Calculated properties

Calculations on MoZnAl$_{2}$ in I4/mmm with r2SCAN yield a bulk modulus K of 154 GPa. With PBEsol+DMFT at 600 K, paramagnetic, we obtain for cubic perovskite SrCrO3 in Pm-3m a DMFT mass enhancement 1/Z of 3.14, a DMFT-calculated electronic heat capacity coefficient per f.u. of 25.2 mJ/(mol K²), a maximum instantaneous local moment along a single axis (DMFT) of 2.26 μ_B, a maximum single-axis long-lived local moment of the paramagnetic phase from DMFT of 1.66 μ_B and a DMFT spectral gap in the paramagnetic state of 0.0 eV.